Simulation summary

Q: What does r2SCAN, against HSE06's band edges give for sodium incorporated on the calcium sublattice (Na(Ca)) in monoclinic HgAgLaCaO4 in P2/m?
A: The dopant acceptor level above the valence-band top is 0.09 eV and the defect's deepest level, from the nearer band edge is 0.09 eV.

Task: estimate the r2SCAN+rVV10, against HSE06's band edges result for lead incorporated on the bismuth sublattice (Pb(Bi)) in orthorhombic Bi5La3O8I8 in Cmm2.
Answer: dopant acceptor level above the valence-band top 0.43 eV and defect's deepest level, from the nearer band edge 0.43 eV

Q: What does r2SCAN+rVV10, against HSE06's band edges give for phosphorus incorporated on the sulfur sublattice (P(S)) in rhombohedral NdTlS2 in R-3m (remark: 4f levels left out)?
A: The dopant acceptor level above the valence-band top is 0.04 eV and the defect's deepest level, from the nearer band edge is 0.04 eV.

Task: estimate the r2SCAN, against HSE06's band edges result for gallium incorporated on the germanium sublattice (Ga(Ge)) in monoclinic Be3Ag4Li2Ge3S12 in Pc.
Answer: dopant acceptor level above the valence-band top 0.75 eV and defect's deepest level, from the nearer band edge 0.75 eV

Q: What does r2SCAN+rVV10, against HSE06's band edges give for beryllium incorporated on the aluminum sublattice (Be(Al)) in trigonal AlSiCN in P3m1?
A: The dopant acceptor level above the valence-band top is 0.81 eV and the defect's deepest level, from the nearer band edge is 0.81 eV.